{"compound": "Zn/Mo(100) (single adatom)", "method": "transition-state theory on r²SCAN+rVV10 with PBEsol's prefactor", "remark": "this method missed its lab check on barriers; the slab's magnetism may be an artefact", "Γ_hop per path in the easiest direction at 25 °C [s⁻¹]": 0.48, "Γ_hop per path in the easiest direction at 100 °C [s⁻¹]": 200, "Γ_hop per path in the easiest direction at 250 °C [s⁻¹]": 190000, "Γ_hop per path in the easiest direction at 400 °C [s⁻¹]": 8.4e+06}
{"compound": "lone Bi adatom on F/Si(111) with every first-layer Si atom bearing one F", "method": "transition-state theory on rev-vdW-DF2", "remark": "the same calculation in r2SCAN+rVV10 missed its lab check on barriers; the adatom is metastable, as it's lower once it enters or rearranges the surface; an idealized termination; the prefactor is assumed, and may be tenfold off; only a scale, as the barrier is under 3 kT", "Γ_hop per path in the easiest direction at 25 °C [s⁻¹]": 3.7e+12, "Γ_hop per path in the easiest direction at 100 °C [s⁻¹]": 5.2e+12, "Γ_hop per path in the easiest direction at 250 °C [s⁻¹]": 8.2e+12, "Γ_hop per path in the easiest direction at 400 °C [s⁻¹]": 1.1e+13}
{"compound": "Pd/Mg(0001) (single adatom)", "method": "transition-state theory on PBEsol with r²SCAN+rVV10's prefactor", "remark": "the same calculation in r2SCAN+rVV10 missed its lab check on barriers", "Γ_hop per path in the easiest direction at 25 °C [s⁻¹]": 2.3e+10, "Γ_hop per path in the easiest direction at 100 °C [s⁻¹]": 5.6e+10}
{"compound": "single aluminum adatom on ruthenium (0001) subjected to 3% in-plane biaxial compression", "method": "transition-state theory on r²SCAN+rVV10", "remark": "not checked against measurements", "Γ_hop per path in the easiest direction at 25 °C [s⁻¹]": 1.3e+10, "Γ_hop per path in the easiest direction at 100 °C [s⁻¹]": 4e+10, "Γ_hop per path in the easiest direction at 250 °C [s⁻¹]": 1.4e+11}